First-principles data

Ga2RbSe2Te2Tl (space group F222) / rSCAN (remark: doubtful: it includes the strain energy of another functional's geometry) / energy of mixing from TlGaSeTe and RbGaSeTe in the Fmmm structure: 2.313 meV/atom
Ga4Rb3Se4Te4Tl (space group C222) / LDA (remark: doubtful: it includes the strain energy of another functional's geometry) / energy of mixing from TlGaSeTe and RbGaSeTe in the Fmmm structure: 1.296 meV/atom